| crystal | space group | system | theory | remark | result |
|---|---|---|---|---|---|
| CuAlSiSe4 | I-4, tetragonal | - | HSE06+D3 | - | formation energy -0.6 eV per atom |
| Pa | Fm-3m, cubic | - | r²SCAN | - | formation energy 0.0 eV per atom |
| Ba5Si3 | I4/mcm | (112) surface, another cut | r2SCAN+rVV10 | - | surface energy 0.6 J/m² |
| 4-coordinated vacancy neighboring one dopant atom in Sn-doped polar HfO2 for Δμ(O) = −2 eV | - | - | VASP (HSE06 single points, Freysoldt) | - | optical depth of the first electron 4.56 eV |
| ReGa2Ge | P4_2nm, tetragonal | - | r²SCAN | - | formation energy -0.1 eV per atom |
| Ce2BiN2 | I4/mmm | (105) surface | r²SCAN | - | surface energy 0.9 J/m² |
| 400 nm thick Ga14In22N36 with a doping level of 1E17/cm³ and containing Sr-O centers | - | - | VASP (PBE+U) | - | level above the valence edge 0.3113 eV; log10 of the SRH lifetime -7.63 s; open-circuit voltage 0.992 V |
| Ge grown at 900 °C and doped with Ga to 10^19.75 cm⁻³ | - | - | VASP (PBEsol with hybrid band edges) | in holes, at the solubility limit | log10 of the doping limit per cm³ 20.67 |